ordered Hf$_{0.2}$Ti$_{0.8}$N in I4/m, -1.6% uniaxial strain along [100] by DFT (PBE) → density of states within about 0.2 eV of the Fermi level 0.423 states/eV per atom, energy relative to the unstrained cell 4.025 meV/atom, uniaxial stress, positive in tension -8.140 GPa